formula  symmetry  system  theory  remark  result
P21/c Hf0.5Zr0.5O2 co-doped with 12.5% La on the cation sublattice and 6.25% F on the anion sublattice  -  stress-free, one quasi-random Hf14Zr14La4O60F4 cell  PBEsol  not checked against measurements  calculated energy gap (counting any defect levels) 4.0 eV
V_O in an a-HfO2 stack with W(110) electrodes on both sides and 6.2 excess O/nm²  -  1.4 Å from the electrode's outer plane at interface 2, at a site bonded to 1 Hf + 3 W, 8.8×10¹³ per cm²  PBEsol  one site in one model; not checked against measurements  defect formation energy at the electrode Fermi level, referenced to O2 molecules 4.68 eV; reaction energy for O scavenging from this site by the electrode, interstitial incorporation in its interior (negative = exothermic) 4.54 eV; E(O moved to nearer interface) − E(O at this site) 0.51 eV
thermal ALD of Ir on Ir(111) from Ir(EtCp)(CO)2, then O3, then H2  -  doses: 10 Pa for 2 s then 100 Pa for 10 s then 100 Pa for 10 s, with 5 s purges  a mean-field microkinetic model on rev-vdW-DF2 (worse than guessing on published processes)  this model missed its lab check; the precursor already loosens a ligand as it lands; the model has no sink for the precursor's carbon, so any that stays limits growth; no growth of Ir, with solid C favoured; that may be false, as this functional puts deposition too far uphill  net growth per cycle (GPC) of Ir at 100 °C 0.00 atoms/nm²
a-Si3N4 with 4.3 NH2/nm² and 4.3 NH/nm²  -  (3-aminopropyl)triethoxysilane adsorbed, 1.16 nm² cell  transition-state theory on rev-vdW-DF2//r²SCAN+rVV10  not checked against measurements; crowded by its periodic images; one patch of a glass that a learned potential made; the slab has a lower form  kB T² d ln k_des/dT for molecular desorption at 250 °C 1.13 eV; log10(k_des/s⁻¹) for molecular desorption at 150 °C 7.2; log10(k_des/s⁻¹) for molecular desorption at 250 °C 9.8; log10(k_des/s⁻¹) for molecular desorption at 350 °C 11.5; log10(k_des/s⁻¹) for molecular desorption at 450 °C 12.8
zinc-blende GaAs  -  antisite arsenic on the gallium sublattice, charge +1, spin 1/2, about Td symmetry, nucleus: As with 4 Ga at 2.45 to 2.46 Å, 3.94 Å from the atom with the most spin, mean of 12 alike  DD-PBE0 on HSE06 geometries  the isotropic part lacks core polarization  A_iso(⁷⁵As) 20.3 MHz; ⁷⁵As anisotropic hyperfine constant b (A∥ = a + 2b) 3.08 MHz
Ru(0001) with one hcp-bound O atom per four top-layer Ru atoms (2×2 periodicity)  -  surface Ru atom (bonded to 9 Ru, and to As of the adsorbate; 1.2 Å below the adsorbate-free surface's top heavy atom) beside intact adsorbed AsH3, coverage 0.99 per nm²  r²SCAN ΔSCF on r²SCAN+rVV10 geometries  its lab check passed, but had no case like this; at best metastable, as a reacted form is lower  Ru 3d5/2 core-level binding energy relative to EF (calibrated against one experimental peak) 279.64 eV; EB(Ru 3d5/2) − EB(substrate Ru 3d5/2) -0.36 eV; initial-state term of ΔEB(Ru 3d5/2) relative to the substrate line -0.40 eV; Ru 3d5/2 XPS shift due to final-state effects, measured from the substrate's own peak 0.04 eV
abstraction reaction MoO2I2 + SiCl3 → MoO2I + SiCl3I in the gas phase  -  -  transition-state theory with Eckart tunneling on PW6B95-D3(BJ)//ωB97X-D3(BJ)  not checked against measurements; part of the path wasn't followed, so the barrier may be higher; overstated, as the saddle lies below the reactants  decadic logarithm of the reaction rate constant in cm³ per molecule per second at 100 °C in the high-pressure limit -13.4; decadic logarithm of the reaction rate constant in cm³ per molecule per second at 200 °C in the high-pressure limit -13.8; decadic logarithm of the reaction rate constant in cm³ per molecule per second at 300 °C in the high-pressure limit -14.0; decadic logarithm of the reaction rate constant in cm³ per molecule per second at 400 °C in the high-pressure limit -14.2
amorphous SiO2 with 4.1 OH/nm²  -  reaction [C4H10O2Si]H* + RuO4 → [C4H10O2Si]ORuO2(OH)* at a full inhibitor layer of butyltrihydroxysilane (bound by Si(nBu)(OH)3 + H* → SiC4H11O2* + H2O; 2.8 per nm²), less one molecule per cell,, 1.45 nm² cell  r²SCAN+rVV10  an unconfirmed saddle; one patch of a glass that a learned potential made; the slab has a lower form  net Bader charge of the reacting C atom at the TS -0.09 e; net Bader charge of the reacting H atom at the TS 0.40 e
NH3 adsorbed on fluorinated β-Ga2O3(010), with 2.9 terminal F and 8.7 bridging F per nm²  -  coverage 0.73 per nm², intact  RPA+rSE@PBEsol//r²SCAN+rVV10  not checked against measurements; the surface is metastable, as it has a lower form; a bond of the surface opens  adsorption energy (negative if bound) -2.06 eV
first intermediate in the aqueous cleavage of the Si-O bond of Si(OH)3-OB(OH)2 (a cluster model of borosilicate glass) by water  -  3 further explicit waters, in pure water, associative path; at this point: adduct  B3LYP-D4/C-PCM  -  Si-O bond distance (bond to the leaving group) 1.717 angstrom
SiC  P63mc  cleavage through a sheet of interstitial H in the (0001) plane, 4H polytype, 24.4 H per nm² or 2 per primitive cell of the plane, neutral cell, cut between atomic planes 1.89 Å apart, with Si outermost on one side and C on the other  r²SCAN  the guests by themselves already part the crystal; on a k-mesh that may miss the band edges  calculated band gap at a rigid opening of 0.25 Å 2.58 eV; calculated band gap at a rigid opening of 0.45 Å 2.62 eV; calculated band gap at a rigid opening of 0.52 Å 2.63 eV; calculated band gap at a rigid opening of 0.65 Å 2.65 eV; calculated band gap at a rigid opening of 0.9 Å 2.69 eV; calculated band gap at a rigid opening of 1.4 Å 2.76 eV
the gas-phase dissociation 1,4-C6H4(NH2)2⁺ → C6H6N⁺ (SMILES Nc1cc[c]cc1) + NH2  -  parent molecule: 1,4-diaminobenzene  ωB97M-V//ωB97X-D3(BJ)  not checked against measurements  D(0 K) 5.41 eV
V_O+NH near the interface of amorphous SiO2 on amorphous InGaZnO4  -  3.3 Å into the amorphous InGaZnO4 from interface 1  HSE06  one site in one model; a metastable level; the passivant doesn't stay bonded at the defect; includes a wider rearrangement of the stack; an unsure charge correction; this method missed its lab check  thermodynamic transition level ε(+4/+3) relative to the valence band maximum of amorphous InGaZnO4 1.53 eV; thermodynamic transition level ε(+3/+2) relative to the valence band maximum of amorphous InGaZnO4 1.35 eV
Si2N2O  Cmc21, no. 36  silicon-site zinc, net spin 3 μB at charge +1 and 2 μB at charge 0, in a metastable form at charge 0  HISS  the spin is unsure; such values missed their lab check  full width at half maximum of the emission band at 0 K for electron capture at charge +1 0.67 eV
gas-phase dissociative electron attachment e⁻ + Fe(CO)3(NMe3) → Fe(CO)3⁻ + NMe3  -  -  ωB97M-V//ωB97X-D3(BJ)  not checked against measurements; a ground state's spin is unsure  thermochemical onset at 0 K -0.02 eV
molybdenum silicide (Mo3Si)  Pm-3n, no. 223  neutral molybdenum vacancy, removed Mo referred to the pure element  RPBE on rescaled r²SCAN geometries  not checked against measurements  defect formation energy 2.1 eV
Al(CH3)3Cl on Al/Ni-terminated NiAl(110)  -  -  optB88-vdW//rev-vdW-DF2  the same calculation in rev-vdW-DF2 missed its lab check  energy of formation from Al(s), CH4(g), HCl(g) and H2(g) -0.06 eV
Hf(MeCp)2Me(OMe) adsorbed on bare W(110)  -  coverage 0.67 per nm², intact  r²SCAN+rVV10  partly dissociated, with a bond stretched by over 18%; at best metastable, as a reacted form is lower in r2SCAN+rVV10  Bader charge on the adsorbate (net, positive for electron loss) -0.55 e; work function change upon adsorption -1.72 eV
gaseous Si(O)H(OH)⁻  -  doublet, anion of: hydrido(hydroxo)oxosilicon  ωB97X-D3(BJ)  -  zero-point vibrational energy 0.653 eV; lowest vibrational frequency in the harmonic approximation 216 1/cm; highest harmonic vibrational frequency 3867 1/cm
Si(110) slab with H atoms on the remaining surface sites  -  band of the bend of SiH bonded to three Si (4 modes per cell) at the reacting site before the step Si2H5* → SiH* + SiH4(g) (at two bonded surface atoms (Si-Si2H5 and Si-H)), 1.3 nm² cell  PBEsol  -  intensity-weighted centroid of the harmonic frequencies 589 1/cm
Cu in place of one Si atom 0.3 Å below the Ni/Si-terminated NiSi(111) surface  -  axes b < a < c  RPBE on rescaled rev-vdW-DF2 geometries  the same calculation in rev-vdW-DF2 missed its lab check on pure metals  formation energy of substitutional Cu on the Si site (referenced to the elemental solids) 0.93 eV; segregation energy ΔE_seg referenced to a like site 4.9 Å beneath the surface (negative values favour this site) -0.20 eV
dissociation of adsorbed CH3CHCHC into adsorbed CH2CHCHC and adsorbed H on the Ru/Si-terminated (110) surface of CsCl-type RuSi  -  -  rev-vdW-DF2  -  length of the breaking C-H bond in the transition state 1.60 angstrom; transition-state imaginary-mode wavenumber with immobile slab atoms, sign dropped 686 1/cm; net adsorbate charge at the transition state from Bader analysis -1.05 e; ZPE correction to the forward barrier -0.20 eV
CH3NH* → CH3N* + H* on Si-terminated TiSi(210) (b < c < a)  -  -  optB88-vdW//rev-vdW-DF2  not checked against measurements  ΔrE for separately adsorbed species -0.51 eV
orthorhombic perovskite PbZrO3  Pbam, no. 55  lead-site beryllium, on the 4g site with 4 O neighbours at a mean 2.50 Å, with the pure elements as reservoirs  rev-vdW-DF2 with HSE06 band edges  a lower state may be missing; not checked against measurements  formation energy with the Fermi level at midgap -1.80 eV; equilibrium charge state for a mid-gap Fermi level 0.00 e
reaction of RuCl2(CO)3 with SiH4 to form Ru(SiH3)Cl(CO)3 and HCl in the gas phase  -  -  ωB97M-V//ωB97X-D3(BJ)  not checked against measurements  enthalpy of the singlet transition state relative to the separated reactants at 298 K -1.5 kJ mol⁻¹
clean (111) facet of Cu  -  inhibitor layer of N,N-dimethylaniline (bound by PhNMe2 → C8H10N* + ½ H2), 1.48 nm² cell  RPBE//r²SCAN+rVV10  r2SCAN+rVV10 missed its lab check on layers' densities and losses; the full layer is unfavourable at 200 °C and 100 Pa; this layer may not form  incremental reaction energy per molecule from 1.3 to 2 molecules per nm² 1.57 eV; incremental reaction energy per molecule from 2 to 2.7 molecules per nm² 1.61 eV
bare wurtzite ZnO(10-10)  -  ordered monolayer of the thiol C12H26S (R-SH → RS* + H*, R = dodecyl, H* on a surface anion), 2.98 molecules per nm², 1 per cell  rev-vdW-DF2  this kind of calculation missed its lab check; such tilts were far too large  tilt angle of the tails relative to the surface normal 59 °
gaseous SiMe(NH2)3⁺  -  doublet, cation of: triamino(methyl)silane  ωB97X-D3(BJ)  -  Si–C separation 1.828 angstrom; center-to-ligand d_min(Si–N) 1.672 angstrom; longest center-to-ligand Si–N distance 1.764 angstrom; smallest C–Si–N valence angle 112 °; largest angle subtended at Si by C and N 117 °; narrowest N–Si–N angle 88 °
surface reaction cyclo[CH(SiH2)CHCHCHCH](ads) → Cp(ads) + SiH2(ads) on Si-terminated C49-TiSi2(021) (a < c < b setting)  -  -  r²SCAN+rVV10//rev-vdW-DF2  the same calculation in rev-vdW-DF2 missed its lab check  barrier height from the adsorbed reactant to the transition state 0.82 eV
Ru(Me-amd)(CO) adsorbed on Al-terminated RuAl(100)  -  Me-amd: N,N'-dimethylacetamidinate  rev-vdW-DF2  -  maximum C–N bond distance in the adsorbate 1.47 angstrom; maximum Ru–C bond distance in the adsorbate 2.19 angstrom; carbon–carbon bond length in the adsorbate 1.51 angstrom; d_C–O of the adsorbed species 1.26 angstrom
surface-bound Al(N(CH3)2)3 on RhAl (110), Al/Rh-terminated  -  -  RPBE//rev-vdW-DF2  the same calculation in rev-vdW-DF2 missed its lab check on binding energies  harmonic-oscillator adsorption free energy at 10 Pa, 200 °C 0.65 eV; harmonic-oscillator adsorption free energy at 10 Pa, 300 °C 0.95 eV; harmonic-oscillator adsorption free energy at 10 Pa, 400 °C 1.25 eV
SiCl4 adsorbed on bare anatase TiO2(001)  -  coverage 0.78 per nm², reacted: split into SiCl3 (on O and Ti) and Cl (on Ti), 1 Si-Cl bond opened  RPBE-D3//r²SCAN+rVV10  not checked against measurements; the real surface's reconstruction is left out; other products may be lower  ΔE_ads, reactive, from the gas phase (exothermic < 0) -2.24 eV